Calculated properties

formula & space group & case & method & remark & result \\
\hline
gas-phase dissociative ionization e⁻ + GaMe(NiPr2) → Ga(NiPr2)⁺ + CH3 + 2 e⁻ & - & - & B2GP-PLYP-D3(BJ)//ωB97X-D3(BJ) & not checked against measurements & thermochemical threshold energy at 0 K 8.13 eV \\
Al3Sc & Pm-3m & randomly placed Sc atoms on Al sites, 12.0 per 100 lattice sites, or 16% of the Al sites & DFT-PBEsol & - & density of states at the Fermi level 0.64 states/(eV atom) \\
the first intermediate in the aqueous cleavage of the Si-O bond of Si(NHSiH3)(OSiH3)(OH)-OSiH3 (a cluster model of silicon oxynitride) by water (helped by H3PO4) & - & 3 further explicit waters, etchant at 1 mol/L, associative path; at this point: adduct & ωB97M-V/SMD//B3LYP-D4 & - & Si-O Wiberg bond order (bond to the leaving group) 0.69; intrinsic atomic orbital charge on the central Si 1.86 e; intrinsic atomic orbital charge on the leaving O -1.01 e \\
amorphous indium zinc oxide with an atomic In:Zn ratio of 1:1 & - & O atom (neighbours Zn at 1.97 Å (which has 4 O), In at 2.10 Å (5 O), In at 2.14 Å (5 O), In at 2.62 Å (5 O); 2.54 Å from the defect) at an O vacancy holding two H (charge 0; as two H on metals; the missing O was bonded to 3 In and 1 Zn; nearest metals Zn at 1.9 Å, In at 2.1 Å, In at 2.2 Å, In at 2.7 Å and Zn at 3.2 Å) & DFT-r2SCAN & not checked against measurements; a learned potential made the glass; with the core hole its sign may differ & initial-state O 1s binding-energy shift (relative to its element's mean in the defect-free film) 0.04 eV; initial-state O 1s binding-energy shift (relative to the same atom without the defect) -0.27 eV \\
otherwise H-covered Si(001)-2×1 with rebonded SB steps & - & reaction GeH3* + H* → GeH2* + H2(g) (elimination from an adsorbed fragment; the group's H leaves with the other site's H, and its Ge atom bonds to that site) at two neighbouring rebonded atoms at a step's foot (Si-GeH3 and Si-H), 4.73 nm² cell & transition-state theory on rev-vdW-DF2//r2SCAN+rVV10 & not checked against measurements & log10 of the rate constant of crossing the barrier in s⁻¹ (400 °C) -5.6; log10 of the rate constant of crossing the barrier in s⁻¹ (600 °C) -1.4; log10 of the rate constant of crossing the barrier in s⁻¹ (800 °C) 1.3; log10 of the rate constant of crossing the barrier in s⁻¹ (1000 °C) 3.2 \\
surface-hydroxylated m-ZrO$_2$($\bar{1}$11) (4.5 OH_br/nm²) & - & C atom (in C2H5S; bonded to 3 H and C) of reacted EtSH (split into C2H5S (on Zr) and H (on O)), coverage 0.75 × 10¹⁴ cm⁻² & PBEsol ΔSCF on r2SCAN+rVV10 geometries & its lab check passed, but had no case like this; other products may be lower & core-level C 1s binding energy (from the vacuum level of the adsorbate-free surface, calibrated to one measured line) 289.28 eV \\
gas-phase reaction SiH2(CH3)2 → Si(CH3)2 + H2 & - & - & RPBE//PBE0-D3(BJ) & not checked against measurements & reaction enthalpy at 298 K 212.5 kJ/mol \\
Si-Cl cleavage by HF$_2$⁻(aq) in SiH$_3$-Cl & - & extra explicit waters: 3, etchant: 1 M, mechanism: associative & DLPNO-CCSD(T)/CBS//B3LYP-D4 plus ωB97M-V/SMD solvation & this method missed its lab check & Gibbs energy of the reactant complex relative to the separated reactants (25 °C) 10.0 kJ/mol; Gibbs energy of the intermediate relative to the separated reactants (adduct, 25 °C) -19.1 kJ/mol; Gibbs energy of the product complex relative to the separated reactants (25 °C) -29.6 kJ/mol \\
In-Ga-Zn oxide (amorphous, 1:1:4 metal atomic ratio) & - & Zn atom (bonded to 4 O; 3.50 Å from the defect) at interstitial H (charge -1; as H on metal; nearest metals In at 1.8 Å, Ga at 2.4 Å, Zn at 2.6 Å, Zn at 2.7 Å and Ga at 3.3 Å) & HSE06 on r2SCAN geometries & such values missed their lab check; a learned potential made the glass; usually not the lowest form at this charge & quadrupole coupling C_Q of ⁶⁷Zn -18.5 MHz \\
SiO$_2$(101) (α-cristobalite, OSiMe3: 2.4 nm⁻², OH: 2.4 nm⁻²) & - & surface C atom (bonded to 3 H, and to C of the adsorbate; 1.8 Å below the adsorbate-free surface's top heavy atom) beside reacted acetone (turned into C4H9O (with CH3 from the slab, on Si)), coverage 0.61 × 10¹⁴ cm⁻² & r2SCAN on r2SCAN+rVV10 geometries & one of several forms of this termination; other products may be lower & Bader charge of C (ground state) -0.03 e; Bader charge of C (with the core hole, counting its charge) -1.14 e \\
clean TiN(100) versus amorphous SiO$_2$ with a surface OH density of 4.1 per nm² & - & initial uptake of ZrCl4 with no inhibitor, p$_{precursor}$ = 10 Pa & transition-state theory on optB88-vdW//r2SCAN+rVV10 (no better than guessing on published processes) & r2SCAN+rVV10 missed its lab check on sticking probabilities; first steps on ideal surfaces, not a film's selectivity; one patch of a glass that a learned potential made; the slab has a lower form; this approach missed its lab check on selectivity; uptake on TiN(100) may be too high & log10 of the uptake rate on TiN(100) over that on SiO2 (150 °C) 0.0; log10 of the uptake rate on TiN(100) over that on SiO2 (250 °C) 0.0; log10 of the uptake rate on TiN(100) over that on SiO2 (350 °C) 0.1 \\
amorphous In-Ga-Zn oxide (In:Ga:Zn = 3:2:1) & - & In atom (with a share of the trapped electrons; neighbours O at 2.16, 2.18, 2.21 and 2.37 Å; nearest metal In at 2.92 Å; 2.87 Å from the defect) at interstitial H (charge -1; as a hydroxyl; nearest metals Ga at 2.4 Å, In at 2.8 Å, In at 2.9 Å, In at 3.1 Å and Ga at 3.1 Å) & DFT-r2SCAN & not checked against measurements; a learned potential made the glass; metals trap two of the electrons, and in HSE06 such forms are almost never as stable as charge +1; includes a lasting rearrangement of the glass; without the cell's charged background, about 0.2 eV higher per unit of positive charge; with the core hole its sign may differ & initial-state In 1s binding-energy shift (relative to its element's mean in the defect-free film) 0.32 eV; initial-state In 1s binding-energy shift (relative to the same atom without the defect) 0.23 eV \\
the aqueous conversion of [Ni(C4H4O4)(H2O)5] (octahedral, triplet, ligand bound by 1 carboxyl O) to [Ni(C4H4O4)(H2O)4] (octahedral, triplet, ligand bound by 2 carboxyl O) & - & balanced by liquid water; ligand, in any protonation state: succinate & r2SCAN-D4/SMD//B3LYP-D4 with no outer waters & not checked against measurements & standard Gibbs energy change at 25 °C 13.1 kJ/mol \\
WCl$_5$* + SiCl$_3$* -> WCl$_4$* + SiCl$_4$* on Si-terminated tetragonal WSi$_2$ (112) & - & - & optB88-vdW//rev-vdW-DF2 & the same calculation in rev-vdW-DF2 missed its lab check; the saddle is mainly another motion than the bond's breaking; a reactant or product has no intact minimum; further bonds break past the saddle & activation barrier from the separately adsorbed reactants 1.28 eV \\
AlN (aluminium nitride) & No. 186 & wurtzite phase, tensile loading in the [0001] direction under 8 GPa constant confining pressure, remaining stresses relaxed, stress and strain measured from the hydrostatically compressed state & DFT-r2SCAN & - & distance between the Al-N neighbours that the load stretches most (at 12.5% tensile strain) 2.043 Å; distance between the Al-N neighbours that the load stretches most (at 15% tensile strain) 2.103 Å; distance between the Al-N neighbours that the load stretches most (at 17.5% tensile strain) 2.182 Å; distance between the Al-N neighbours that the load stretches most (at 20% tensile strain) 2.276 Å; distance between the Al-N neighbours that the load stretches most (at 22.5% tensile strain) 2.401 Å \\
Ge-doped o-ZrO$_2$ (Pca2₁) at 12.5% of the cation sites, with the dopants layered in successive adjacent cation planes perpendicular to a & - & Zr$_{28}$Ge$_4$O$_{64}$ cell relaxed to zero stress, spatially uniform P reversal passing through the tetragonal configuration & r2SCAN+rVV10 & - & volume per cation site (at the transition state) 33.51 Å³; calculated band gap (at the transition state) 3.87 eV \\
In-Ga-Zn oxide (amorphous, 2:1:1 metal atomic ratio) & - & Ga atom (bonded to 5 O at 1.86 to 2.03 Å), pristine, quenched model 4 & HSE06 on r2SCAN geometries & such values missed their lab check; a learned potential made the glass & quadrupole coupling C_Q of ⁷¹Ga -6.7 MHz \\
fully strained (unrelaxed in-plane) epitaxial Ti layer on Ir(111) & - & - & DFT-PBEsol & the same calculation in r2SCAN+rVV10 missed its lab check on wetting & energy per atom to add monolayer 1 from the unstrained bulk metal (negative if it wets) -0.58 eV; energy per atom to add monolayer 2 from the unstrained bulk metal 0.01 eV; energy per atom to add monolayer 3 from the unstrained bulk metal 0.17 eV; change in surface energy from the first monolayer, against the bulk metal -1.47 J/m²; binding energy per atom of the first monolayer against free atoms (positive if bound) 6.41 eV; energy per atom to bury the first monolayer under the substrate's top layer -0.94 eV \\
gas-phase dissociation 4-FC6H4NH2⁺ → C6H4F⁺ (SMILES Fc1cc[c]cc1) + NH2 & - & parent molecule: 4-fluoroaniline & ωB97M-V//ωB97X-D3(BJ) & not checked against measurements & dissociation energy at 0 K 5.32 eV \\
gas-phase electron-impact dissociative ionization e + SiCl$_2$(NCO) → SiCl$_2$⁺ + NCO + 2e & - & - & PBE0-D3(BJ)//ωB97X-D3(BJ) & not checked against measurements & thermochemical threshold energy at 0 K 12.76 eV \\
gas-phase dissociative electron attachment e⁻ + HfCl3(OPh) → HfCl3⁻ + OPh & - & - & B2GP-PLYP-D3(BJ)//ωB97X-D3(BJ) & not checked against measurements; spin-contaminated & thermochemical threshold energy at 0 K 3.56 eV \\
C (carbon) & No. 227 & point defect $\mathrm{Mn_{i}}$, +1 charge state, 1 × 10²⁰ defects per cm³, excluding phonon scattering by free carriers & HSE06 (partly with r2SCAN force constants) + T-matrix and Boltzmann transport & the same calculation in r2SCAN missed its lab check on dopants that give free carriers; from a small supercell, whose images affect the defect strongly & mean phonon-defect scattering rate from the force-constant change alone (4 THz) 12 ns⁻¹; mean phonon-defect scattering rate from the force-constant change alone (6 THz) 190 ns⁻¹; mean phonon-defect scattering rate from the force-constant change alone (8 THz) 660 ns⁻¹; mean phonon-defect scattering rate from the force-constant change alone (12 THz) 270 ns⁻¹; mean phonon-defect scattering rate from the force-constant change alone (16 THz) 220 ns⁻¹; mean phonon-defect scattering rate from the force-constant change alone (24 THz) 190 ns⁻¹ \\
gas-phase ion-pair formation e⁻ + Se(tBu)Cl → SeCl⁻ + tBu⁺ + e⁻ & - & - & r2SCAN-D4//ωB97X-D3(BJ) & not checked against measurements & thermochemical threshold energy at 0 K 6.73 eV \\
bulk NiCl2 & R-3m & etch reaction NiCl2(s) + 2 CH3OH(g) → Ni(OCH3)2(g) + 2 HCl(g) & RPBE//r2SCAN+rVV10 & only r2SCAN+rVV10 has a lab check's verdict & overall reaction energy per atom removed 2.16 eV \\